In6N2P2SbAs (space group #1); mTASK; D(E) averaged from about 0.4 eV below to about 0.4 eV above EF: 0.036 states/eV per atom
ZnSn3Ca2 (space group #1); HSE06 (remark: doubtful: this method may have relaxed the cell to another structure than the given one); D(E) averaged from about 0.4 eV below to about 0.4 eV above EF: 0.341 states/eV per atom
Fe3N2 (space group #139), under uniaxial strain of +1.5% in the [100] direction; PBEsol+SOC (remark: not the ground state); D(E) averaged from about 0.4 eV below to about 0.4 eV above EF: 1.171 states/eV per atom; largest single-site spin moment (m_max): 2.548 Bohr magnetons; maximum absolute local orbital moment: 0.067 Bohr magnetons
MoTa2Ti (space group #71); r²SCAN+SOC; D(E) averaged from about 0.4 eV below to about 0.4 eV above EF: 1.101 states/eV per atom
LiNi3 (space group Pm-3m); HSE06; D(E) averaged from about 0.4 eV below to about 0.4 eV above EF: 0.449 states/eV per atom; spin polarization near the Fermi level: -62.04 %; maximum phonon frequency at Γ (simulation cell): 457.9 cm⁻¹; largest single-site spin moment (m_max): 0.702 Bohr magnetons
GaInZn4Y6 (space group #12); PBEsol; D(E) averaged from about 0.4 eV below to about 0.4 eV above EF: 0.779 states/eV per atom; G_VRH: 37.05 GPa; modulus of elasticity (Hill average): 93.97 GPa; Poisson's ratio (Voigt–Reuss–Hill average): 0.268; vL (polycrystal): 4.407 km s⁻¹; transverse sound velocity vt of the polycrystalline aggregate: 2.481 km s⁻¹
Ga3N2Sb (space group Cm); r2SCAN (remark: doubtful); D(E) averaged from about 0.4 eV below to about 0.4 eV above EF: 0.143 states/eV per atom
Pd8NbHf3 (space group #71); r2SCAN; D(E) averaged from about 0.4 eV below to about 0.4 eV above EF: 0.480 states/eV per atom